Computed values

crystal  system  method  remark  energy relative to the start at s = 2.45 Å [meV per 5-atom cell]  energy relative to the start at s = 2.75 Å [meV per 5-atom cell]  energy relative to the start at s = 3.14 Å [meV per 5-atom cell]  energy relative to the start at s = 3.49 Å [meV per 5-atom cell]  energy relative to the start at s = 3.87 Å [meV per 5-atom cell]  energy relative to the start at s = 4.23 Å [meV per 5-atom cell]
α-In2Se3-prototype monolayer GaInSe2Te (top to bottom Se-In-Te-Ga-Se)  polar phase with the 4-coordinated metal on the bottom, coherent switching at fixed cell from the state with the 4-fold metal below and 6-fold above, s: path length over all atoms  r2SCAN+rVV10  not checked against measurements; rough, as the gap is nearly or fully closed; the gap closes away from the polar form, so it's sensitive to the k-mesh  147.0  173.1  225.9  285.9  293.0  291.3